Calculated properties

HISS run on (10-10) TiNiSi surface [#189], 15.7 Å film finished: work function = 3.46 eV
r2SCAN run on wurtz-stannite MgCu2SiS4, Ir_{Mg} center, 1 in 4 finished: net spin magnetisation per cell = 1 μ_B, largest on-site spin moment = 0.520 μ_B
PBEsol run on W3Sn [#223] finished: theoretical band gap Eg = 0.00 eV
r2SCAN run on (010) Sc3SiSe2 surface [#15], 17.2 Å film finished: work function = 3.76 eV
r2SCAN run on Sc4Ag2ZnGa [R-3m] finished: unit-cell edge length a = 4.782 Å, c-axis length = 23.46 Å
r²SCAN+SOC run on Ba5Sr3Ca2Zn2 [#44] finished: volume = 48.3 Å³ per atom
r2SCAN run on Sn2Ge6Se3STe4 [#6] (remark: doubtful: it includes the strain energy of another functional's geometry) finished: mixing energy relative to SnGe3Se2Te2 and SnGe3S2Te2 in the R3m structure = 0.744 meV/atom
PBEsol run on (11-20) Pb2SeTe surface [#160], 6.5 Å film finished: E_vac − E_CBM = 3.69 eV
optPBE-vdW run on Ti5VGa6 [#71], Ga_{Ti}^{0} center (site 2 of 3), 36-atom cell finished: near-Fermi-level density of states (DOS, window half-width ≈ 0.4 eV) = 0.666 states/eV per atom
HSE06 run on (100) Ti2Ta2Zn surface [#69], 5.2 Å film (remark: doubtful: it includes the strain energy of another functional's geometry) finished: specific surface energy = 2.22 J m-2
HSE06 run on (110) V2Pt surface [#139], 9.3 Å film finished: theoretical band gap Eg = 0.00 eV
HSE06 run on (101) Mg3RhAg2 surface [#123], 9.1 Å film finished: theoretical band gap Eg = 0.00 eV
PET-OMat-S (machine-learned potential) run on orthorhombic CoSe2 [Pnnm], (010) surface, 14.3 Å film finished: specific surface energy = 0.36 J m-2
HSE06 run on Ni3Cu [#44] finished: net magnetization = 0.51 Bohr magnetons per atom
HSE06 run on ZrGe3O8 [#3] (remark: doubtful) finished: direction-averaged hole mass mh (harmonic mean) = 2.079 m_e
HSE06 run on Al4P3As [P3m1] finished: volume = 21.0 Å³ per atom
PBEsol run on Mn2Co [#141] (remark: not the ground state; doubtful) finished: near-Fermi-level density of states (DOS, window half-width ≈ 0.4 eV) = 1.208 states/eV per atom, electron spin polarization in an energy window around EF = 14.36 %, arithmetic mean of the Voigt and Reuss shear moduli = 145.0 GPa, E_VRH = 349.7 GPa, second-order elastic constant C11 = 318.4 GPa, second-order elastic constant C12 = 152.2 GPa
MACE-MPA-0 (machine-learned potential) run on Ba2AlTe4 [#11], Br_{Te} center (site 1 of 3), 1 in 16 finished: substitutional energy = -1.44 eV
HSE12 run on ThOI2 [R3m], sheet, 4 layers finished: theoretical band gap Eg = 2.76 eV
HSE06 run on (11-20) In4PAs3 surface [#166], 5.9 Å film finished: near-Fermi-level density of states (DOS, window half-width ≈ 0.2 eV) = 0.526 states/eV per atom
r2SCAN run on MoCo8 [#139] finished: net magnetization = 1.47 Bohr magnetons per atom
PBEsol run on LiSrMgSiN3 [#12] finished: compression modulus = 104 GPa
HSE06 run on Ga4AlP2Sb3 [R3m], Cd substituting for Ga (site 3 of 4), 1 in 16 finished: substitutional energy = 0.41 eV
LDA run on (100) Mg8In3 surface [#12], 9.6 Å film (remark: doubtful) finished: near-Fermi-level density of states (DOS, window half-width ≈ 0.2 eV) = 0.547 states/eV per atom